{"formula": "Ni3InSnSe2", "sg": "R-3m, No. 166", "case": "P-for-Se substitution, 1 in 8", "xc": "optPBE-vdW", "substitutional energy [eV]": 0.0}
{"formula": "Sb2AsS2", "sg": "C2/m, No. 12", "case": "C-for-As substitution, 1 in 6", "xc": "rVV10", "substitutional energy [eV]": 3.1}
{"formula": "Lu3TaO7", "sg": "C2221", "case": "Pb substituting for Lu (7-fold site), 1 in 12", "xc": "r²SCAN", "substitutional energy [eV]": 7.7}
{"formula": "Ru2B3", "sg": "P63/mmc, No. 194", "case": "Sc-for-Ru substitution, 1 in 16", "xc": "DFT-LDA", "remark": "doubtful: it includes the strain energy of another functional's geometry", "substitutional energy [eV]": 1.1}
{"formula": "BaCaMgAu2", "sg": "I-4m2, No. 119", "case": "Zn-for-Mg substitution, 1 in 5", "xc": "HSE", "substitutional energy [eV]": 0.1}
{"formula": "HfTaNi6", "sg": "P-6m2, No. 187", "case": "Pt-for-Ni substitution (site 1 of 2), 1 in 18", "xc": "SOGGA", "substitutional energy [eV]": -0.7}
{"formula": "As2S5", "sg": "C2/c", "case": "Se substituting for S (site 2 of 3), 1 in 20", "xc": "HSE06+D3(BJ)", "remark": "doubtful: it includes the strain energy of another functional's geometry", "substitutional energy [eV]": 0.1}
{"formula": "Hf4C2AsTe", "sg": "P-6m2", "case": "Zr substituting for Hf (site 1 of 2), 1 in 16", "xc": "OFR2", "remark": "doubtful: it includes the strain energy of another functional's geometry", "substitutional energy [eV]": -0.2}
{"formula": "La5In3O", "sg": "Fmmm", "case": "Ge substituting for In (9-fold site), 1 in 12", "xc": "PET-OMAD-S (machine-learned potential)", "substitutional energy [eV]": -0.8}
{"formula": "CaZnIn", "sg": "Pnma", "case": "Cd substituting for In, 1 in 8", "xc": "PET-MAD-S 1.6 (machine-learned potential)", "substitutional energy [eV]": 0.4}
{"formula": "UAgCu4", "sg": "F-43m, No. 216", "case": "Ta-for-U substitution, 1 in 4", "xc": "HSE", "remark": "not the ground state; doubtful: it includes the strain energy of another functional's geometry", "substitutional energy [eV]": -1.1}
{"formula": "Sn3Ge7Si2", "sg": "Cm, No. 8", "case": "As-for-Ge substitution (site 3 of 7), 1 in 21", "xc": "PET-OMAD-S (machine-learned potential)", "substitutional energy [eV]": 0.2}
{"formula": "ZrIrGa5", "sg": "P4/mmm", "case": "Li substituting for Ga (12-fold site), 1 in 20", "xc": "optB88-vdW", "remark": "doubtful: it includes the strain energy of another functional's geometry", "substitutional energy [eV]": -0.6}
{"formula": "NbIr", "sg": "P4/mmm", "case": "Zr substituting for Ir, 1 in 16", "xc": "PET-OMAD-S (machine-learned potential)", "substitutional energy [eV]": 1.6}
{"formula": "Nb4NiInC2", "sg": "P-6m2, No. 187", "case": "Fe-for-Ni substitution, 1 in 4", "xc": "GGA-PBEsol", "substitutional energy [eV]": 0.5}
{"formula": "Ti2NbSi6", "sg": "C222, No. 21", "case": "As-for-Si substitution (14-fold site), 1 in 24", "xc": "PET-MAD-S 1.6 (machine-learned potential)", "substitutional energy [eV]": -0.1}
{"formula": "monoclinic ZrO2", "sg": "P21/c, No. 14", "case": "Si-for-O substitution (3-fold site), 1 in 16", "xc": "r²SCAN", "substitutional energy [eV]": 9.7}
{"formula": "A15 Nb3Ge", "sg": "Pm-3n", "case": "Mn substituting for Nb, 1 in 24", "xc": "GGA-PBEsol", "substitutional energy [eV]": 0.2}
{"formula": "α-PbO2", "case": "Ge-for-Pb substitution, 1 in 8", "xc": "DFT-LDA", "remark": "doubtful: it includes the strain energy of another functional's geometry", "substitutional energy [eV]": -2.0}
{"formula": "TiRu2IrCo4", "sg": "C2/m, No. 12", "case": "Fe-for-Co substitution (site 1 of 3), 1 in 16", "xc": "GGA-PBEsol", "substitutional energy [eV]": 0.1}
{"formula": "Cd5Hg3Se4Te4", "sg": "Pm, No. 6", "case": "Ga-for-Hg substitution (site 1 of 3), 1 in 6", "xc": "HSE", "remark": "doubtful: it includes the strain energy of another functional's geometry", "substitutional energy [eV]": 0.1}
{"formula": "TaNi14Ga", "sg": "P4/mmm, No. 123", "case": "Mn-for-Ni substitution (site 1 of 5), 1 in 28", "xc": "r²SCAN", "substitutional energy [eV]": -1.0}
{"formula": "IrGe4", "sg": "P3121", "case": "Ta substituting for Ge (site 2 of 3), 1 in 24", "xc": "PET-OMat-S (machine-learned potential)", "substitutional energy [eV]": 0.7}
{"formula": "Mg3Y3PtPd2", "sg": "P31m, No. 157", "case": "Ag-for-Mg substitution, 1 in 9", "xc": "r²SCAN", "substitutional energy [eV]": 0.2}